DFT results

* Mo(110) (bare) versus SiOCH, represented by methylated amorphous SiO<sub>2</sub> with 2.8 Si–CH<sub>3</sub> and 1.4 OH per nm², initial uptake of MoCl5 with no inhibitor, precursor partial pressure 10 Pa: transition-state theory on rev-vdW-DF2//r2SCAN+rVV10 (no better than guessing on published processes) (remark: this method missed its lab check on sticking probabilities; first steps on ideal surfaces, not a film's selectivity; one patch of a glass that a learned potential made; the slab may have a lower form; this approach missed its lab check on selectivity; uptake on Mo(110) may be too high) log10 of the uptake rate on Mo(110) over that on SiOCH (250 °C) 4.2, log10 of the uptake rate on Mo(110) over that on SiOCH (400 °C) 4.3, log10 of the uptake rate on Mo(110) over that on SiOCH (550 °C) 4.4